Crystal & Symmetry & System & Theory & Electron affinity [eV] \\
\hline
orthorhombic GeZrO4(010) surface & Cmmm & 10.0 Å film & HSE06@PBE & 5.6 \\
rhombohedral CsCd4As3(11-20) surface & R-3m & 9.0 Å film & DFT-r2SCAN & 3.5 \\